DFT results

| Formula | Symmetry | Case | Method | Remark | Result |
|---|---|---|---|---|---|
| Ta2SiTe4 | P21/c, no. 14 | - | HSE06 | - | calculated bandgap 0.27 eV |
| ordered Ga0.2Al0.8As | Cmc21, no. 36 | - | HSE06 | - | calculated bandgap 2.16 eV |
| Ni5V | P2/m, no. 10 | - | r²SCAN | - | total magnetic moment per atom 0.34 Bohr magnetons per atom |
| Os2ReHf3N | Fd-3m, no. 227 | (3 1 1)-oriented surface | r²SCAN | - | surface energy σ 2.91 J m⁻² |
| vanadium monoxide (VO) | Pmmn, no. 59 | - | r²SCAN+U | - | bulk modulus B 180 GPa |
| double perovskite OsBa2LiO6 | - | - | r²SCAN+U | - | total magnetic moment per atom 0.10 Bohr magnetons per atom |
| AlAg11GdAs3Se16 | Pm, no. 6 | (1 0 -2)-oriented surface | r²SCAN+rVV10 | perhaps lowered by a distortion | surface energy σ 0.39 J m⁻² |
| Au6KSb2 | P4/mmm, no. 123 | - | r²SCAN | - | ρ_calc 11.56 g/cm³; decomposition energy ΔEd (compound minus competing phases) 46 meV per atom; E_coh 3.09 eV atom⁻¹; density of states at the Fermi level 0.26 per eV per atom |
| monoclinic GaAlO3 | C2/m | - | a search for surface states (r²SCAN) | - | calculated total extent of surface states into the band gap 0.08 eV; calculated intrusion of filled surface bands into the bulk gap 0.00 eV; calculated extension of empty surface states into the gap from the conduction band edge 0.08 eV |
| TlAgCd2Se4 | I-42m | - | r²SCAN | - | ρ_calc 6.09 g/cm³; decomposition energy ΔEd (compound minus competing phases) 7 meV per atom; E_coh 2.65 eV atom⁻¹ |
| CaHf2SiO7 | Cmcm | - | HSEsol | - | V/N 10.6 Å³ per atom |
| Li2GeSe3 | Cmc21, no. 36 | - | HSE06 | - | calculated bandgap 2.58 eV |
| ZnBe2Ir2 | I4/mmm, no. 139 | - | r²SCAN | - | calculated bandgap 0.00 eV |
| NiPt2 | P-3m1 | - | r²SCAN | - | ρ_calc 17.59 g/cm³; decomposition energy ΔEd (compound minus competing phases) -19 meV per atom; E_coh 5.47 eV atom⁻¹; density of states at the Fermi level 0.49 per eV per atom |
| HfMgAc2Te6 | P21/c, no. 14 | - | r²SCAN+rVV10 | - | calculated bandgap 0.21 eV |
| Sc12Hf6Ti6C17 | P-3m1 | - | r²SCAN | - | ρ_calc 5.92 g/cm³; decomposition energy ΔEd (compound minus competing phases) 63 meV per atom; E_coh 6.73 eV atom⁻¹; density of states at the Fermi level 0.37 per eV per atom |